Simulation summary

According to r2SCAN+rVV10, Li3Sm3ZrSe8 [R-3m] has an electron density of states mass of 0.57 m_e, an effective density of conduction states at 300 K of 1.1e+19 per cm³, a distance to the next conduction band of 0.12 eV, a hole mass of 0.78 m_e, a hole density of states mass of 2.0 m_e and an effective density of valence states at 300 K of 7.3e+19 per cm³. According to r2SCAN, Ni2Ti3V [Pmma] has a bulk modulus of 146 GPa. At the r2SCAN level, Tl2BiW3O12 [R-3m] shows a states at the Fermi level of 0.16 per eV per atom. At the r2SCAN level, AlGa2Sc8 [Immm] shows a mean Bader basin volume (Sc) of 15.9 Å³, a mean Bader basin volume (Ga) of 36.5 Å³ and a mean Bader basin volume (Al) of 38.1 Å³.